Q: What does r2SCAN+rVV10 give for a top La atom (originally bonded to 8 Cl) carrying 1 OH (the surface has 1 Cl fewer) on LaCl3(10-10) surface (1.96 nm² surface cell)?
A: The Bader charge of the La atom is 2.16 e, the total Bader charge of the ligands is -0.72 e, the outward displacement of the La atom is -0.21 Å, the length of the La atom's shortest bond to the surface is 2.83 Å and the number of the La atom's remaining bonds to the surface is 7.